formula, symmetry, case, method, result, measured
CaAuZn2Sn, I4mm, constrained to the CaAuZn2Ge lattice, DFT (PBEsol), lowest optical phonon at the zone centre (negative if imaginary) 32.78 cm⁻¹, -
ordered BaZn2Al0.5Ga0.5Pb, Amm2, -, AM05, calculated band gap 0.00 eV, -
c-BAs, -, -, GFN1-xTB (tight binding), calculated smallest direct gap 3.499 eV, "smallest direct gap = 4.12 eV (298 K, ellipsometry)"
RhAs, P6_3/mmc, constrained to the RhSb lattice, HISS, density of states within about 0.2 eV of the Fermi level 0.512 states/eV per atom; mean Fermi velocity 7.287 10⁵ m/s, -